{"compound": "isolated S adatom on the clean, Ti-terminated TiN(111) surface", "method": "rev-vdW-DF2", "remark": "the program warned about an electronic state", "shortest distance to an Ti atom at the most stable adsorption site [Å]": 2.42, "adatom z coordinate at its ground-state site, with the clean surface's topmost atom at z = 0 [Å]": 1.74, "Bader charge at the preferred adsorption site [e]": -1.13, "unsigned Hirshfeld spin moment of the adatom in its ground-state adsorption site [μ_B]": 0.04}
{"compound": "a single Al adatom on Ti(0001) under 3% of biaxial tension", "method": "PBEsol", "minimum adatom–Ti distance at the TS of the lowest-barrier hop [Å]": 2.54, "perpendicular height at the transition state for the most favourable hop, referenced to the clean surface's highest atom [Å]": 1.94, "magnitude of the Hirshfeld atomic spin population N↑ − N↓ of the adatom at the easiest hop's saddle point [μ_B]": 0.01}